Calculated properties

Crystal; Space group; Theory; Result
CaLiP; Pnma; r2SCAN; "m_h* (∥ a) 0.30 mₑ; hole effective mass along [001] 0.76 mₑ; hole effective mass along [010] 0.84 mₑ"
Al2ScBa3O8; C2/m; r2SCAN; "m_h* (6° from a*) 1.7 mₑ; hole effective mass along [010] 2.9 mₑ; hole band mass in a direction inclined at 6° to [001] 5.4 mₑ"